Relaxed structures from a DFT study of interstitial Na at the Te core of the Frank partial of interstitial type in CdTe (F-43m)

They can include metastable forms and reference structures, such as a clean host or a free molecule. Learned potentials proposed many of the starting structures, and made any amorphous part.

The defect in the dipole's cell (Cd312NaTe312, net moment 1 μB), relaxed in r2SCAN:
625
Lattice="24.1519 -24.6526 0.0031 23.9229 24.6526 -0.1369 0 0 18.5481" pbc="T T T"
Cd 41.64 2.273 -0.099
Te 33.54 3.309 -0.063
Cd 35.852 5.039 -0.059
Te 28.043 7.08 -0.081
Cd 22.6 8.005 -0.065
Cd 30.719 8.094 -0.107
Te 22.675 10.858 -0.086
Cd 25.368 11.783 -0.102
Cd 17.388 12.177 -0.068
Te 27.921 -15.613 -0.025
Cd 30.616 -14.773 -0.024
Te 14.683 -12.546 -0.005
Te 30.627 -11.953 -0.027
Cd 33.397 -11.351 -0.024
Cd 25.298 -10.854 -0.032
Te 33.353 -8.499 -0.027
Cd 12.057 -8.2 0.015
Te 25.335 -8.014 -0.035
Cd 36.13 -7.951 -0.013
Cd 19.93 -7.171 -0.033
Cd 28.039 -7.115 -0.031
Te 12.246 -5.364 0.037
Cd 6.745 -5.131 0.006
Te 36.079 -5.074 0.027
Te 19.967 -4.308 -0.036
Te 28.099 -4.265 -0.028
Cd 14.728 -3.783 -0.026
Cd 30.84 -3.435 -0.018
Cd 22.641 -3.313 -0.036
Te 6.666 -2.31 0.026
Cd 4.009 -1.394 -0.001
Cd 11.866 -0.875 0.025
Te 22.62 -0.455 -0.033
Te 30.855 -0.549 0.01
Cd 17.118 0.343 -0.013
Cd 33.581 0.345 -0.014
Cd 25.34 0.454 -0.022
Te 17.002 3.346 0.022
Te 25.309 3.307 -0.041
Cd 28.032 4.223 -0.048
Cd 19.755 4.252 -0.022
Te 9.016 5.211 -0.028
Cd 11.842 5.579 0.029
Te 19.875 7.135 -0.049
Te 11.838 8.412 -0.002
Cd 14.653 8.764 -0.041
Te 14.608 11.631 -0.034
Cd 37.733 1.978 1.092
Na 14.001 0.987 1.911
Cd 40.492 -1.379 2.018
Te 43.113 -2.348 2.122
Cd 45.477 2.388 2.142
Te 40.233 -5.815 2.188
Cd 42.983 -5.154 2.175
Te 16.08 -4.775 2.237
Te 40.344 1.404 2.216
Te 7.834 1.473 2.228
Te 12.914 4.161 2.229
Te 37.394 4.514 2.239
Cd 39.955 5.761 2.155
Te 32.1 7.174 2.213
Cd 26.669 8.009 2.238
Cd 34.556 8.672 2.158
Te 26.726 10.859 2.216
Te 18.639 11.082 2.25
Te 34.682 11.518 2.18
Cd 21.37 11.864 2.231
Cd 29.393 11.879 2.198
Te 21.401 14.699 2.206
Te 29.448 14.734 2.185
Cd 24.092 15.596 2.196
Cd 32.034 15.941 2.176
Cd 16.075 16.022 2.223
Te 24.091 18.428 2.173
Cd 26.744 19.403 2.179
Cd 24.095 23.223 2.157
Te 24.187 -23.26 2.295
Te 21.379 -19.45 2.295
Te 29.188 -19.419 2.287
Cd 23.999 -18.424 2.293
Te 16.005 -16.075 2.309
Te 31.918 -15.735 2.297
Te 23.957 -15.599 2.291
Cd 18.604 -14.916 2.294
Cd 26.615 -14.637 2.29
Te 34.685 -12.397 2.303
Te 18.651 -12.082 2.292
Cd 13.288 -11.784 2.32
Te 26.628 -11.808 2.288
Cd 21.26 -10.934 2.286
Cd 29.331 -10.941 2.289
Te 37.417 -9.056 2.3
Te 13.434 -8.947 2.345
Te 21.308 -8.086 2.281
Te 29.359 -8.105 2.289
Cd 15.972 -7.619 2.26
Cd 32.111 -7.373 2.289
Cd 23.977 -7.086 2.284
Te 8.192 -5.878 2.305
Cd 10.759 -4.62 2.305
Te 32.136 -4.504 2.3
Te 24.025 -4.236 2.281
Cd 18.577 -3.381 2.284
Cd 26.731 -3.323 2.291
Te 2.808 -2.413 2.328
Cd 8.009 -1.334 2.293
Te 34.882 -0.892 2.349
Te 18.507 -0.498 2.336
Te 26.75 -0.468 2.292
Cd 29.475 0.43 2.324
Cd 21.204 0.458 2.279
Cd 5.183 2.419 2.268
Te 21.166 3.326 2.293
Te 29.435 3.294 2.273
Cd 23.904 4.22 2.279
Cd 32.134 4.272 2.25
Cd 15.714 4.664 2.298
Cd 7.694 6.118 2.28
Te 23.964 7.073 2.257
Te 15.847 7.547 2.284
Cd 18.609 8.227 2.267
Cd 10.554 9.42 2.327
Cd 13.33 12.734 2.288
Cd 34.917 -3.83 2.362
Te 10.784 -1.773 2.456
Cd 37.061 0.017 3.994
Te 14.676 -1.054 4.174
Te 39.037 -2.056 4.339
Cd 38.903 -4.842 4.504
Cd 14.701 -3.86 4.527
Cd 44.38 -1.423 4.453
Te 44.287 1.385 4.478
Te 41.385 5.066 4.48
Cd 11.783 5.435 4.495
Te 35.958 7.909 4.476
Cd 30.722 8.104 4.53
Cd 38.487 9.265 4.493
Te 22.674 10.859 4.549
Te 30.764 10.979 4.516
Cd 25.368 11.788 4.534
Cd 33.295 12.328 4.499
Te 25.418 14.631 4.511
Te 17.362 14.989 4.543
Cd 28.08 15.623 4.505
Cd 20.107 15.696 4.525
Te 20.121 18.515 4.493
Te 28.085 18.462 4.49
Cd 22.803 19.407 4.498
Te 22.856 22.236 4.483
Cd 25.436 -22.238 4.596
Te 25.284 -19.413 4.609
Cd 20.072 -18.53 4.623
Cd 27.919 -18.437 4.609
Te 20.003 -15.718 4.615
Te 27.916 -15.618 4.608
Cd 30.604 -14.765 4.603
Cd 22.631 -14.661 4.613
Te 14.693 -12.546 4.633
Te 30.624 -11.948 4.609
Te 22.63 -11.828 4.607
Cd 17.253 -11.265 4.609
Cd 33.394 -11.343 4.618
Cd 25.298 -10.853 4.608
Te 9.509 -9.481 4.634
Te 33.352 -8.494 4.61
Te 17.356 -8.419 4.594
Cd 12.033 -8.101 4.643
Te 25.337 -8.013 4.605
Cd 36.13 -7.952 4.624
Cd 19.933 -7.179 4.599
Cd 28.04 -7.113 4.608
Cd 6.775 -5.11 4.624
Te 19.979 -4.318 4.59
Te 28.099 -4.263 4.612
Cd 30.84 -3.434 4.614
Cd 22.648 -3.312 4.602
Te 6.753 -2.286 4.619
Cd 4.084 -1.388 4.63
Te 22.64 -0.455 4.587
Te 30.853 -0.547 4.649
Cd 33.578 0.348 4.627
Cd 25.355 0.457 4.608
Te 3.922 1.428 4.585
Cd 41.633 2.267 4.568
Te 25.314 3.31 4.598
Te 33.542 3.313 4.572
Te 16.975 3.364 4.604
Cd 19.733 4.25 4.603
Cd 28.036 4.229 4.59
Cd 35.848 5.053 4.576
Te 8.968 5.168 4.607
Te 19.864 7.133 4.589
Te 28.046 7.086 4.557
Cd 22.59 8.006 4.574
Te 11.838 8.289 4.616
Cd 14.637 8.737 4.603
Te 14.591 11.602 4.607
Cd 17.371 12.156 4.568
Te 12.155 -5.263 4.673
Te 36.078 -5.074 4.665
Cd 17.063 0.377 4.729
Cd 8.882 2.367 4.654
Cd 11.972 -1.014 4.997
Te 11.657 1.841 4.95
Cd 37.709 1.987 5.665
Cd 40.471 -1.381 6.658
Te 40.222 -5.819 6.823
Cd 42.972 -5.16 6.811
Te 43.089 -2.353 6.762
Cd 45.546 2.38 6.787
Cd 39.945 5.757 6.79
Te 32.103 7.179 6.848
Cd 34.558 8.681 6.796
Te 34.689 11.528 6.813
Cd 29.394 11.886 6.834
Te 21.406 14.692 6.84
Te 29.454 14.741 6.822
Cd 24.099 15.593 6.83
Cd 32.033 15.969 6.814
Te 24.117 18.426 6.809
Cd 26.772 19.41 6.815
Cd 24.135 23.235 6.788
Te 21.393 -19.458 6.936
Te 29.205 -19.401 6.931
Cd 24.01 -18.43 6.932
Te 16.006 -16.079 6.943
Te 31.908 -15.716 6.93
Te 23.963 -15.604 6.93
Cd 18.599 -14.906 6.931
Cd 26.621 -14.643 6.931
Te 34.687 -12.424 6.923
Te 18.649 -12.072 6.93
Cd 13.287 -11.752 6.94
Te 26.629 -11.812 6.926
Cd 21.26 -10.929 6.926
Cd 29.329 -10.942 6.927
Te 37.412 -9.061 6.937
Te 21.306 -8.081 6.921
Te 29.362 -8.104 6.926
Cd 15.962 -7.576 6.904
Cd 32.11 -7.355 6.921
Cd 23.976 -7.083 6.923
Te 16.061 -4.724 6.855
Te 32.142 -4.489 6.934
Te 24.021 -4.233 6.925
Cd 18.595 -3.396 6.904
Cd 26.729 -3.319 6.93
Cd 8.135 -1.416 6.902
Te 18.592 -0.515 6.945
Te 26.744 -0.465 6.936
Cd 21.269 0.481 6.908
Te 7.659 1.388 6.938
Te 40.294 1.4 6.855
Cd 5.052 2.443 6.947
Te 21.161 3.34 6.923
Te 29.438 3.295 6.909
Cd 23.899 4.227 6.912
Cd 32.136 4.275 6.886
Te 37.388 4.502 6.87
Cd 7.716 6.146 6.919
Te 23.965 7.078 6.892
Te 15.81 7.494 6.931
Cd 26.671 8.014 6.874
Cd 18.583 8.211 6.906
Cd 10.548 9.379 6.915
Te 26.728 10.864 6.852
Te 18.63 11.066 6.887
Cd 21.364 11.854 6.866
Cd 13.328 12.73 6.929
Cd 16.069 16.018 6.859
Te 24.266 -23.246 6.951
Te 13.428 -8.913 6.95
Te 8.185 -5.852 6.953
Cd 10.719 -4.512 7.005
Cd 34.925 -3.815 6.998
Te 2.851 -2.403 6.951
Te 34.905 -0.875 6.983
Cd 29.47 0.43 6.964
Cd 15.91 4.546 6.99
Te 12.983 4.718 7.164
Te 10.835 -1.728 7.401
Te 12.012 2.128 7.665
Te 14.581 -0.916 8.686
Cd 37.065 0.032 8.664
Cd 9.225 2.49 8.943
Te 39.031 -2.057 8.987
Cd 38.903 -4.843 9.144
Cd 14.664 -3.757 9.108
Cd 44.382 -1.425 9.078
Te 44.273 1.383 9.085
Te 41.383 5.071 9.112
Te 35.961 7.903 9.108
Cd 38.486 9.269 9.121
Cd 33.295 12.327 9.13
Te 25.424 14.635 9.149
Cd 28.086 15.63 9.14
Te 20.126 18.52 9.124
Te 28.103 18.47 9.132
Cd 22.809 19.407 9.12
Te 22.858 22.235 9.092
Te 20.002 -15.717 9.248
Cd 22.63 -14.661 9.246
Te 14.691 -12.541 9.249
Te 30.623 -11.951 9.245
Te 22.632 -11.829 9.243
Cd 17.247 -11.25 9.244
Cd 33.386 -11.329 9.216
Cd 25.3 -10.852 9.244
Te 33.35 -8.482 9.235
Te 17.35 -8.402 9.226
Te 25.338 -8.013 9.241
Cd 19.933 -7.171 9.239
Cd 28.041 -7.112 9.243
Te 19.961 -4.31 9.24
Te 28.101 -4.263 9.248
Cd 22.636 -3.313 9.241
Te 22.628 -0.455 9.246
Cd 17.067 0.313 9.243
Cd 41.622 2.272 9.181
Te 25.315 3.308 9.228
Te 33.54 3.312 9.209
Cd 28.037 4.228 9.224
Cd 35.849 5.045 9.209
Te 9.034 5.244 9.242
Te 19.862 7.134 9.224
Te 28.047 7.086 9.192
Cd 22.587 8.009 9.208
Cd 30.722 8.104 9.166
Te 22.675 10.861 9.185
Te 30.765 10.98 9.152
Te 14.618 11.63 9.244
Cd 25.369 11.791 9.17
Cd 17.397 12.175 9.209
Te 17.375 15.005 9.177
Cd 20.12 15.703 9.157
Cd 25.486 -22.237 9.291
Te 25.298 -19.413 9.25
Cd 20.071 -18.528 9.251
Cd 27.934 -18.439 9.258
Te 27.921 -15.62 9.252
Cd 30.609 -14.77 9.263
Te 9.513 -9.483 9.263
Cd 12.045 -8.123 9.277
Cd 36.13 -7.949 9.261
Te 12.195 -5.292 9.297
Cd 6.789 -5.082 9.289
Te 36.077 -5.071 9.3
Cd 30.842 -3.434 9.254
Te 6.785 -2.258 9.262
Cd 4.11 -1.387 9.262
Te 30.857 -0.547 9.285
Cd 33.583 0.347 9.26
Cd 25.347 0.455 9.256
Te 3.978 1.433 9.327
Te 17.011 3.324 9.312
Cd 19.739 4.252 9.253
Te 11.847 8.492 9.302
Cd 14.678 8.761 9.268
Cd 11.8 5.727 9.657
Cd 37.718 1.985 10.351
Cd 13.689 -1.029 11.215
Cd 40.483 -1.379 11.293
Cd 42.984 -5.153 11.446
Te 43.102 -2.348 11.396
Cd 45.479 2.387 11.409
Cd 39.95 5.765 11.426
Cd 34.558 8.671 11.428
Te 34.686 11.517 11.444
Cd 32.049 15.965 11.446
Te 24.101 18.424 11.442
Cd 26.753 19.402 11.439
Cd 24.116 23.218 11.412
Cd 15.952 -7.539 11.525
Te 40.233 -5.808 11.46
Te 16.001 -4.679 11.472
Cd 8.072 -1.198 11.514
Te 40.321 1.404 11.492
Te 8.205 1.604 11.499
Cd 5.471 2.396 11.541
Te 29.435 3.293 11.546
Cd 23.915 4.223 11.548
Cd 32.133 4.271 11.523
Te 37.389 4.517 11.509
Te 23.967 7.076 11.523
Te 32.102 7.174 11.482
Cd 26.671 8.014 11.509
Cd 18.574 8.201 11.543
Te 26.731 10.865 11.487
Te 18.635 11.063 11.524
Cd 21.364 11.854 11.504
Cd 29.397 11.89 11.469
Te 21.404 14.692 11.477
Te 29.463 14.747 11.457
Cd 24.095 15.592 11.464
Cd 16.083 16.031 11.494
Te 24.187 -23.267 11.555
Te 21.388 -19.45 11.568
Cd 24.011 -18.427 11.564
Te 16.002 -16.071 11.578
Te 31.916 -15.756 11.566
Te 23.959 -15.601 11.565
Cd 18.599 -14.905 11.564
Cd 26.616 -14.636 11.565
Te 34.677 -12.3 11.565
Te 18.648 -12.071 11.558
Cd 13.294 -11.788 11.571
Te 26.631 -11.808 11.563
Cd 21.261 -10.932 11.561
Cd 29.334 -10.938 11.565
Te 37.426 -9.042 11.573
Te 13.451 -8.949 11.569
Te 21.307 -8.084 11.556
Te 29.36 -8.103 11.563
Cd 32.111 -7.367 11.561
Cd 23.977 -7.086 11.56
Te 8.251 -5.85 11.576
Cd 10.8 -4.513 11.627
Te 32.138 -4.499 11.573
Te 24.022 -4.236 11.557
Cd 34.92 -3.824 11.635
Cd 18.559 -3.402 11.557
Cd 26.73 -3.323 11.567
Te 2.829 -2.415 11.557
Te 34.887 -0.886 11.623
Te 18.503 -0.512 11.576
Te 26.749 -0.468 11.573
Cd 29.476 0.428 11.601
Cd 21.207 0.467 11.553
Te 21.179 3.33 11.556
Te 12.827 4 11.596
Cd 15.604 4.564 11.556
Te 5.054 5.202 11.565
Cd 7.7 6.083 11.588
Te 15.819 7.486 11.571
Cd 10.511 9.545 11.581
Cd 13.341 12.746 11.564
Te 10.905 -1.664 11.724
Cd 37.065 0.022 13.274
Te 39.039 -2.053 13.62
Cd 11.833 5.668 13.633
Cd 44.384 -1.422 13.718
Te 44.271 1.385 13.736
Te 35.957 7.907 13.748
Te 22.86 22.237 13.735
Cd 25.482 -22.237 13.822
Te 17.339 -8.399 13.843
Cd 6.781 -5.089 13.848
Cd 38.906 -4.84 13.779
Te 6.778 -2.259 13.801
Te 14.621 -1.067 13.804
Te 3.975 1.432 13.761
Cd 41.619 2.271 13.836
Te 33.54 3.312 13.846
Te 17.013 3.382 13.85
Cd 35.847 5.051 13.849
Te 41.38 5.071 13.751
Te 28.044 7.08 13.827
Cd 22.601 8.012 13.841
Cd 30.72 8.094 13.801
Te 11.837 8.472 13.843
Cd 38.486 9.266 13.762
Te 22.681 10.864 13.821
Te 30.759 10.968 13.787
Cd 25.374 11.792 13.804
Cd 17.392 12.177 13.836
Cd 33.294 12.302 13.766
Te 25.421 14.636 13.783
Te 17.375 15.007 13.814
Cd 28.083 15.63 13.769
Cd 20.12 15.705 13.794
Te 20.125 18.523 13.764
Te 28.093 18.471 13.755
Cd 22.807 19.41 13.761
Te 25.295 -19.414 13.879
Cd 20.069 -18.529 13.888
Cd 27.93 -18.438 13.878
Te 20.001 -15.717 13.882
Te 27.922 -15.619 13.877
Cd 30.613 -14.77 13.874
Cd 22.629 -14.659 13.883
Te 14.689 -12.544 13.895
Te 30.624 -11.951 13.883
Te 22.63 -11.827 13.881
Cd 33.384 -11.316 13.909
Cd 17.243 -11.248 13.869
Cd 25.299 -10.854 13.882
Te 9.498 -9.51 13.905
Te 33.351 -8.472 13.889
Cd 12.05 -8.209 13.886
Te 25.338 -8.014 13.879
Cd 36.133 -7.944 13.896
Cd 19.926 -7.182 13.873
Cd 28.042 -7.114 13.884
Te 12.193 -5.371 13.921
Te 36.08 -5.067 13.939
Te 19.964 -4.319 13.863
Te 28.1 -4.264 13.886
Cd 14.708 -3.942 13.883
Cd 30.842 -3.437 13.892
Cd 22.638 -3.314 13.872
Cd 4.097 -1.387 13.856
Te 22.621 -0.457 13.869
Te 30.856 -0.549 13.925
Cd 33.581 0.347 13.903
Cd 17.137 0.458 13.906
Cd 25.341 0.453 13.884
Te 25.312 3.306 13.872
Cd 28.035 4.223 13.864
Cd 19.763 4.264 13.866
Te 9.039 5.197 13.893
Te 19.877 7.144 13.859
Cd 14.665 8.759 13.883
Te 14.614 11.631 13.879
Cd 9.207 2.406 14.054
Cd 11.751 -0.896 14.298
Cd 37.708 1.989 14.948
Te 11.861 1.886 15.085
Cd 40.481 -1.379 15.934
Te 43.101 -2.348 16.035
Cd 45.541 2.381 16.033
Cd 24.134 23.237 16.04
Te 40.227 -5.813 16.097
Cd 42.977 -5.154 16.084
Te 7.611 1.446 16.138
Te 40.296 1.402 16.133
Te 37.387 4.507 16.144
Te 13.089 4.885 16.087
Cd 39.944 5.764 16.063
Te 32.099 7.172 16.122
Cd 26.667 8.001 16.147
Cd 34.557 8.667 16.072
Te 26.716 10.85 16.125
Te 34.684 11.512 16.087
Cd 21.385 11.872 16.141
Cd 29.383 11.856 16.108
Te 21.412 14.707 16.115
Te 29.416 14.708 16.096
Cd 24.105 15.601 16.102
Cd 31.996 15.893 16.085
Cd 16.074 16.025 16.131
Te 24.111 18.433 16.078
Cd 26.764 19.416 16.071
Te 24.261 -23.244 16.164
Te 21.387 -19.457 16.202
Te 29.2 -19.397 16.204
Cd 24.004 -18.428 16.193
Te 16 -16.072 16.219
Te 31.912 -15.729 16.198
Te 23.964 -15.603 16.199
Cd 18.596 -14.906 16.197
Cd 26.624 -14.643 16.199
Te 34.685 -12.399 16.204
Te 18.643 -12.072 16.186
Cd 13.29 -11.789 16.217
Te 26.631 -11.813 16.199
Cd 21.255 -10.93 16.198
Cd 29.332 -10.944 16.203
Te 37.416 -9.051 16.209
Te 13.435 -8.952 16.224
Te 21.301 -8.082 16.194
Te 29.364 -8.106 16.202
Cd 15.97 -7.612 16.186
Cd 32.113 -7.357 16.21
Cd 23.972 -7.085 16.194
Te 8.099 -5.936 16.21
Te 16.066 -4.767 16.195
Te 32.144 -4.491 16.213
Te 24.018 -4.235 16.192
Cd 18.581 -3.414 16.183
Cd 26.726 -3.322 16.203
Te 2.853 -2.399 16.18
Cd 7.838 -1.339 16.227
Te 18.538 -0.52 16.197
Te 26.739 -0.468 16.208
Cd 29.467 0.426 16.236
Cd 21.231 0.466 16.189
Cd 4.988 2.449 16.164
Te 21.158 3.33 16.196
Te 29.435 3.291 16.184
Cd 23.897 4.218 16.188
Cd 32.134 4.269 16.162
Cd 15.913 4.563 16.214
Cd 7.726 6.125 16.203
Te 23.962 7.07 16.162
Te 15.871 7.546 16.202
Cd 18.631 8.251 16.18
Cd 10.547 9.408 16.211
Te 18.65 11.1 16.16
Cd 13.329 12.74 16.197
Cd 10.729 -4.913 16.27
Cd 34.927 -3.813 16.274
Te 34.91 -0.873 16.261
Te 10.528 -2.097 16.449
Cd 37.069 0.03 17.949
Te 11.67 1.888 17.877
Te 14.654 -1.028 18.011
Te 39.039 -2.058 18.261
Cd 38.906 -4.844 18.421
Cd 44.395 -1.422 18.351
Te 44.293 1.387 18.351
Cd 8.927 2.419 18.38
Te 41.383 5.071 18.384
Te 35.959 7.899 18.389
Cd 38.483 9.265 18.405
Te 30.76 10.968 18.428
Cd 33.293 12.309 18.407
Te 25.407 14.626 18.426
Cd 28.067 15.614 18.419
Cd 20.118 15.707 18.432
Te 20.128 18.525 18.399
Te 28.055 18.452 18.404
Cd 22.81 19.415 18.394
Te 22.875 22.244 18.361
Cd 25.404 -22.231 18.531
Te 25.276 -19.407 18.52
Cd 20.07 -18.526 18.521
Cd 27.911 -18.431 18.52
Te 20 -15.714 18.516
Cd 22.63 -14.663 18.516
Te 22.629 -11.83 18.514
Cd 17.253 -11.287 18.517
Te 9.501 -9.503 18.538
Te 17.365 -8.442 18.498
Te 3.883 1.423 18.528
Te 17.372 15.007 18.452
